Simulation summary

| Compound | Symmetry | System | Theory | Remark | Result |
|---|---|---|---|---|---|
| La₂ScTaO₇ | No. 65 | on the lattice of La2LuTaO7 | SCAN | - | mean electron effective mass 1.85 m_e |
| HfZrSi₄ | No. 38 | on the lattice of HfTiSi4 | PBEsol | - | density of states within about 0.2 eV of the Fermi level 0.194 states/eV per atom |
| HfSSe | No. 8 | - | PBE | doubtful: it includes the strain energy of another functional's geometry | formation energy -1.44 eV/atom |
| KNaInHg | No. 129 | - | PBE | - | volume 32.7 Å³/atom |
| InGa₂P₂As | No. 156 | - | MACE-MPA-0 (machine-learned potential) | without LO-TO splitting | highest zone-center phonon frequency 350 cm-1 |
| Fe₃Co₁₀Pt | No. 156 | -2% biaxial strain in the (0001) plane | PBEsol | - | lattice constant a 2.458 Å; lattice constant c 28.66 Å; density 10.54 g/cm³; mean distance to the nearest neighbour 2.439 Å; shortest distance from Co to its first shell of neighbours 2.411 Å; longest distance from Co to its first shell of neighbours 2.674 Å |
| NiAs-type SnCu | P63/mmc | -3% uniaxial strain along [0001] | LDA | - | density of states within about 0.2 eV of the Fermi level 0.301 states/eV per atom; mean Fermi velocity 12.16 10⁵ m/s; uniaxial stress, positive in tension -5.650 GPa |
| Cu₃GeTe | No. 47 | - | PBE | - | density of states within about 0.2 eV of the Fermi level 0.570 states/eV per atom |
| MnSnSb | No. 70 | - | PBE | - | lattice constant a 5.376 Å; lattice constant b 9.603 Å; lattice constant c 19.17 Å |
| TiCrN₂ | No. 156 | +1.5% uniaxial strain along [0001], other dimensions held | vdW-DF-cx | - | net magnetic moment 0.58 μB/atom |
| Ge₂SbAlSe₅ | No. 156 | -0.8% biaxial strain in the (0001) plane | rev-vdW-DF2 | - | volume 23.2 Å³/atom |
| TiV2 | Fd-3m | - | MS2 | - | density of states within about 0.2 eV of the Fermi level 2.709 states/eV per atom |